With r2SCAN+rVV10, we obtain for 1L-WSi2N4 supported on ZrC(100) an unrelaxed separation energy per unit area of 0.400 J/m^2, a vertical separation dz at the interface of 3.35 Å, a work function Φ of the contact of 4.002 eV and a VL shift on addition of the two-dimensional layer of -0.411 eV.
With r2SCAN+rVV10, we obtain for 1L-ZrSe3 supported on 1T-TaSe2 an unrelaxed separation energy per unit area of 0.286 J/m^2, a vertical separation dz at the interface of 3.43 Å and a work function Φ of the contact of 4.835 eV.